1. Ge$_{4}$PbSi$_{4}$Sn$_{3}$ (P1, no. 1): vdW-DF2 (remark: doubtful: it includes the strain energy of another functional's geometry) mixing enthalpy with respect to C2/m SnGeSi and C2/m PbGeSi 6.378 meV per atom